{"formula": "vacuum-separated ZrO2 (010) slab containing 6 cation planes and constructed from the non-centrosymmetric orthorhombic structure (space group Pca2_1)", "case": "polar axis ∥ c, biaxial strain ε = -3%, uncapped", "xc": "r²SCAN+rVV10", "remark": "not checked against measurements; the k-mesh can miss a band edge", "surface ionization potential on the side where the vacuum level lies higher [eV]": 7.66, "ionisation energy I measured to the lower of the slab's two vacuum levels [eV]": 7.62, "higher-vacuum-level-side electron affinity [eV]": 3.75, "lower-vacuum-level-side electron affinity [eV]": 3.72, "calculated band-gap energy (counting any surface states) [eV]": 3.91}
{"formula": "wurtzite ZnS with Ca on 16.7% of the cation sites", "case": "stress-free, one quasi-random Zn40Ca8S48 cell", "xc": "r2SCAN", "remark": "not checked against measurements; functionals disagree widely", "k_t² [%]": 6.4}
{"formula": "neutral Cl atom interacting with a neutral Ag atom in vacuum", "case": "vs. Ecm, classical scattering on the repulsive part of V(r), lowest state found", "xc": "scalar-relativistic Hartree-Fock", "remark": "not checked against measurements", "diffusion cross-section Q⁽¹⁾ at E = 100 eV [Å²]": 3.90, "diffusion cross-section Q⁽¹⁾ at E = 300 eV [Å²]": 2.40, "diffusion cross-section Q⁽¹⁾ at E = 1000 eV [Å²]": 1.29, "diffusion cross-section Q⁽¹⁾ at E = 3000 eV [Å²]": 0.628}
{"formula": "HfO2", "sg": "Pca21", "case": "N migration by the vacancy mechanism, path: the lowest for long-range travel along one line, on O's site, paired with a vacancy of O, charge -1", "xc": "r2SCAN", "remark": "a change of spin could lower the barrier; a rival form or path lies close; not checked against measurements", "lowest eigenvalue of the saddle-point elastic dipole tensor relative to the orientation-averaged ground state (positive for lattice expansion) [eV]": -4.2, "middle eigenvalue of ΔP = P_saddle − ⟨P_ground state⟩, with ⟨ ⟩ the average over orientations (positive for lattice expansion) [eV]": 1.9, "largest eigenvalue of ΔPij = Pij(saddle) − ⟨Pij(ground state)⟩ averaged over orientations (positive for lattice expansion) [eV]": 13.3}
{"formula": "Ru(0001)-(1×1)-H with H in fcc sites", "case": "reaction H2 → H* + H*, 1.01 nm² of surface per supercell", "xc": "rev-vdW-DF2//r²SCAN+rVV10", "remark": "r2SCAN+rVV10 missed its lab check on barriers", "ETS − EIS, with the adsorbed state as initial state (IS) [eV]": 0.85, "saddle-point energy relative to the isolated reactants [eV]": 0.80}
{"formula": "gaseous SiOClBr", "case": "name: bromochlorooxosilicon", "xc": "CCSD(T)//ωB97X-D3(BJ)", "remark": "not checked against measurements", "vertical first electron affinity [eV]": 0.46, "adiabatic electron affinity EA_ad [eV]": 1.87, "E(neutral) − E(anion) at the anion's equilibrium geometry [eV]": 3.06}
{"formula": "a-Si3N4 with 4.3 NH2/nm² and 4.3 NH/nm²", "case": "F atom (in F3Si; bonded to Si; one of 3 alike) of reacted SiF4 (split into F3Si (on N) and F (on Si)), surface coverage 0.86 nm⁻²", "xc": "PBEsol ΔSCF on r²SCAN+rVV10 geometries", "remark": "its lab check passed, but had no case like this; one small patch, and a learned potential made the glass; the surface is metastable, as it has a lower form; other products may be lower", "F 1s XPS binding energy referred to the vacuum level of the surface before adsorption and calibrated to a single measured peak [eV]": 691.12}
{"formula": "the gas-phase dissociative electron attachment e⁻ + MoSF4 → MoF4 + S⁻", "xc": "CCSD(T)//ωB97X-D3(BJ)", "remark": "not checked against measurements; some of this molecule's thresholds have a large triples correction", "thermodynamic threshold (T = 0 K) [eV]": 1.85}
{"formula": "InGaZnO4 (amorphous, quench rate = 270 K/ps)", "case": "O atom (of those within 4 Å) whose 1s level changes most at an O vacancy holding two H (charge 0)", "xc": "r2SCAN", "remark": "such values missed their lab check; a learned potential made the glass; some sites include a lasting rearrangement of the glass", "average absolute ¹⁷O quadrupole coupling constant C_Q for 8 sites [MHz]": 3.75, "smallest absolute ¹⁷O quadrupole coupling constant C_Q among 8 sites [MHz]": 0.87, "8-site maximum of the magnitude of C_Q = eQV_zz/h for O-17 [MHz]": 6.80, "spread (1 s.d.) in the absolute value of the nuclear quadrupole coupling constant C_Q of ¹⁷O among 8 sites [MHz]": 2.19}
{"formula": "gaseous W(NH2)", "case": "name: amidotungsten", "xc": "ωB97M-V without VV10//ωB97X-D3(BJ)", "remark": "a ground state's spin is unsure", "μ_tot [D]": 1.23}
{"formula": "parallel-plate capacitor of wurtzite-type GaN(0001) with both Ta(110) plates grounded", "case": "8 cation planes thick, bcc Ta strained to fit the film, single domain", "xc": "r²SCAN+rVV10", "remark": "not checked against measurements; an interface reacted", "out-of-plane strain εzz in the middle of the film (vs. bulk at the same in-plane lattice constants) [%]": 0.1}
{"formula": "cleavage of the Si–H bond in the SiH(GeH3)2–H cluster model of SiGe by OH⁻ in aqueous solution", "case": "microsolvated by 3 extra waters, 1 mol/L etchant, associative route", "xc": "LC-ωPBE-D3(BJ)/SMD//B3LYP-D4", "remark": "this method missed its lab check; in ωB97M-V/SMD it lies below a neighboring minimum, so is no barrier from that side", "relative Gibbs energy of the third transition state (hydrogen transfer, 25 °C, separated reactants = 0) [kJ/mol]": 65.2}